PET-OMAD-S (machine-learned potential) run on orthorhombic Ti5Te (space group Cmmm, no. 65), external pressure of 8 GPa (remark: without LO-TO splitting) finished: highest zone-center phonon = 288 cm-1